First-principles data

crystal  space group  theory  result
RuLaCa$_{2}$Ba  P4/mmm, tetragonal  r²SCAN  ρλ along the worst axis 37.8 ×10⁻¹⁶ Ω m²; spin polarization P of the electric current -25 %
Sr5Au3  I4/mcm  r²SCAN  ρλ along the worst axis 42.1 ×10⁻¹⁶ Ω m²
Mg3Pd4Ga2  P-3m1  r²SCAN  ρλ along the worst axis 13.7 ×10⁻¹⁶ Ω m²
Sr2PdAu3Zn4  P-4m2  r²SCAN  ρλ along the worst axis 28.8 ×10⁻¹⁶ Ω m²
GaZn$_{2}$Pt$_{9}$  P4/mmm, tetragonal  r²SCAN  ρλ along the worst axis 10.8 ×10⁻¹⁶ Ω m²
ZnAu$_{2}$MgSr$_{2}$  Ibam, orthorhombic  r²SCAN  ρλ along the worst axis 31.7 ×10⁻¹⁶ Ω m²
Ga$_{3}$Sc$_{10}$Ge$_{3}$  P$\bar{6}$2m, hexagonal  r²SCAN  ρλ along the worst axis 70.7 ×10⁻¹⁶ Ω m²; spin polarization P of the electric current 1 %
Zn$_{2}$Au$_{2}$Mg$_{2}$Ca  R$\bar{3}$m, rhombohedral  r²SCAN  ρλ along the worst axis 18.0 ×10⁻¹⁶ Ω m²